DFT results

| formula | symmetry | case | functional | calculated E_gap [eV] |
|---|---|---|---|---|
| TiV6Mo5 | Cmmm | (010) surface, 19.4 Å film | r2SCAN+SOC | 0.00 |